Q: What does LAK ΔSCF on r2SCAN geometries give for the metal atom (of those within 4 Å) whose 1s level changes most at an O vacancy (charge +2) in amorphous In-Ga-Zn oxide (In:Ga:Zn = 2:1:2) (remark: not checked against measurements; a learned potential made the glass; some sites include a lasting rearrangement of the glass)?
A: The 1σ scatter in ΔEB(Ga 2p) over 4 sites where the atom is Ga is 0.19 eV, the 1σ scatter in ΔEB(In 3d) over 15 sites where the atom is In is 0.26 eV and the 1σ scatter in ΔEB(Zn 2p) over 12 sites where the atom is Zn is 0.56 eV.

Q: What does LAK ΔSCF on r2SCAN geometries give for the nearest metal to an H on metal at an O vacancy holding one H (charge +1) in non-crystalline Ga-Zn oxide of metal composition Ga:Zn = 5:1 (remark: not checked against measurements; a learned potential made the glass; some sites include a lasting rearrangement of the glass)?
A: The 1σ scatter in ΔEB(Ga 2p) over 24 sites where the atom is Ga is 0.30 eV.